DFT results

Y₂NiPdSi (space group #8) by LAK (remark: doubtful: it includes the strain energy of another functional's geometry) -> Y₂Ni₂Si–Y₂Pd₂Si mixing energy (Immm endmembers as reference) 0.137 meV/atom